Computed values

Task: estimate the DFT-r2SCAN result for MnAs2O6 [P-31m].
Answer: average volume per atom 10.4 Å3/atom

Task: estimate the DFT-r2SCAN result for Ti6TaPd9 [Fmmm].
Answer: average volume per atom 15.6 Å3/atom

Task: estimate the DFT-r2SCAN result for Lu12Zr10GeSiO42 [P1].
Answer: formation energy -3.61 eV/atom

Task: estimate the DD-r²SCANH result for wurtzite-derived beryllium silicon nitride.
Answer: theoretical band gap Eg 7.53 eV

Task: estimate the DFT-r2SCAN result for NaLa(O2)2 [Pc].
Answer: bulk elastic modulus 88 GPa

Q: What does DFT-HSE06 give for V3(BO3)2 [P-31c]?
A: The max. atomic moment is 2.30 Bohr magnetons, the magnetization is 0.00 T and the energy advantage of parallel spin alignment over the best alternative arrangement is -338 meV per magnetic atom.

Q: What does DFT-r2SCAN give for the (101) surface of Hf2Ni2Sn [P42/mnm] (remark: on (101))?
A: The energy barrier for dissociating gaseous N2 on the surface (r²SCAN) is 0.00 eV.

Task: estimate the DFT-HSE06 result for ordered Hg0.25Zn2.75GaS4Cl [P-4].
Answer: theoretical band gap Eg 2.74 eV